[r²SCAN] Ba(BrO3)2(111) (Fdd2) (remark: perhaps lowered by a distortion): surface formation energy = 0.33 J/m²
[r²SCAN] Ti3AlO(131) (Cmcm): surface formation energy = 2.02 J/m²
[r²SCAN] Zr5S2(310) (C2/c): surface formation energy = 1.46 J/m²
[r²SCAN] FeGa3(112) (P4_2/mnm), NM calculation: surface formation energy = 1.57 J/m²
[r²SCAN] MnFe7(100) (Im-3m): surface formation energy = 2.08 J/m²
[r²SCAN] Ca3FeRhO6(21-31) (R-3c) (remark: perhaps lowered by a distortion): surface formation energy = 1.27 J/m²
[r2SCAN+rVV10] cubic diamond (C), (100) surface plane: surface formation energy = 5.55 J/m² [measured: C (diamond, Fd-3m): surface energy = 5 J/m² (freshly cleaved, rounded value)]
[r²SCAN] TmMn4Si2 (P42/mnm), (310) surface: surface formation energy = 1.81 J/m²
[r²SCAN] Ti5O2(510) (C2/c): surface formation energy = 1.98 J/m²
[r2SCAN+rVV10] CaSnSe2(210) (P4/mmm): surface formation energy = 0.55 J/m²
[r2SCAN+rVV10] AgCu2SbTe4(101) (I-42m): surface formation energy = 0.45 J/m²
[r2SCAN+rVV10] POBr3(001) (Pnma): surface formation energy = 0.15 J/m²
[r²SCAN] ZnGaAlO4(110) (Imma): surface formation energy = 1.50 J/m²
[r2SCAN+rVV10] CuZnTe2(103) (I-42d): surface formation energy = 0.53 J/m²
[r²SCAN] Ti2Ni-type Hf2Rh(100): surface formation energy = 2.03 J/m²
[r2SCAN+rVV10] Ag2I3Br(10-1) (P-1): surface formation energy = 0.24 J/m²